{"compound": "Ir4FeCa2Ge3", "space_group": "P-4m2", "method": "LDA", "remark": "not the ground state", "electronic DOS in a window of about ±0.4 eV centered on the Fermi energy [states/eV per atom]": 0.574, "degree of spin polarisation around EF [%]": -24.83, "highest spin magnetic moment among all atomic sites [μB]": 2.606}
{"compound": "Rb2CuBr3", "space_group": "Pnma", "system": "neutral Cu interstitial, 48-atom cell, from the pure elements", "method": "LDA", "remark": "doubtful: it includes the strain energy of another functional's geometry", "E_f [eV]": 3.30}
{"compound": "Ga4Zn3Sr2Ge", "space_group": "P-4m2", "system": "neutral oxygen interstitial, 30 atoms/cell", "method": "r2SCAN", "electronic DOS in a window of about ±0.4 eV centered on the Fermi energy [states/eV per atom]": 0.287}
{"compound": "BiSc2SbO8(010) surface", "space_group": "Cmmm", "system": "10.4 Å thick film", "method": "r2SCAN+D3(BJ)-ATM", "ionization potential [eV]": 7.56}
{"compound": "ordered AlP0.625As0.375", "space_group": "Cm", "system": "silicon atom occupying an arsenic lattice site (site 2 of 2), 16.7% Si doping", "method": "TASK", "calculated maximum gap around the Fermi energy [eV]": 2.318, "calculated energy gap between occupied and unoccupied states [eV]": 0.000}
{"compound": "CuPdSc2", "space_group": "Fm-3m", "method": "PBEsol", "electronic DOS in a window of about ±0.4 eV centered on the Fermi energy [states/eV per atom]": 0.750}
{"compound": "Sn3ZrS7Te", "space_group": "P3m1", "system": "neutral sulfur-site vacancy (site 3 of 7), 36 atoms/cell", "method": "HSE06+D3(BJ)", "electronic DOS in a window of about ±0.4 eV centered on the Fermi energy [states/eV per atom]": 0.143}
{"compound": "TiIr2", "space_group": "Cmmm", "system": "(100) surface, 5.8 Å film", "method": "PBEsol", "electronic DOS in a window of about ±0.2 eV centered on the Fermi energy [states/eV per atom]": 1.034}